Computed values

Ba2AuP (R3m)
functional: MACE-MPA-0 (machine-learned potential)
bulk modulus: 27 GPa

titanium aluminum carbide (Ti3AlC) (Pm-3m)
functional: r2SCAN meta-GGA
density of states within about 0.2 eV of the Fermi level: 0.573 states/eV per atom

Hf-Pt-Au compound HfPt2Au (I4/mmm)
functional: r²SCAN+D3(BJ)-ATM
volume: 17 Å³ per atom

CoAsS (P213)
functional: DFT-LDA
theoretical band gap: 0.9 eV
observed: CoAsS (cobaltite, Pca21): band gap = 0.75 eV (298 K)

MgZn2F6 (P-31m), at 4 GPa
functional: r2SCAN meta-GGA
theoretical band gap: 5.4 eV

Ag-Pt-Cu-Al compound AgPt3Cu2Al2 (Fmmm)
functional: PET-MAD-S 1.6 (machine-learned potential)
remark: doubtful: the cell and its end members may not have kept one structure
energy of mixing from Pt2CuAl and Ag2CuAl in the P4/mmm structure: -2.173 meV/atom

Mg4LaGa3 (P4/mmm)
functional: PET-MAD-S 1.6 (machine-learned potential)
energy of formation: -0.4 eV per atom

Ga7P3As3Sb (R3m)
functional: HSE06 hybrid DFT
theoretical smallest direct gap: 0.568 eV

europium zinc silicide (EuZnSi) (P6_3/mmc)
functional: MS-PBEl
density of states within about 0.2 eV of the Fermi level: 1.615 states/eV per atom
spin polarisation near the Fermi level: 96.94 %
largest spin moment on one atom: 6.544 μB

Mg2ZnO3 (I4/mmm)
functional: PET-OMAD-S (machine-learned potential)
volume: 9 Å³ per atom

Ti-Cr compound Ti4Cr (I4/m)
functional: DFT (PBEsol)
remark: without LO-TO splitting
top optical phonon: 267 cm⁻¹

S2Se4Zr3 (P-3m1), fixed Pt3S2Se4 cell
functional: HSE06+D3(BJ)
remark: doubtful: it relaxed to a cell whose proportions differ from the given one's by over 8%
theoretical band gap: 0.0 eV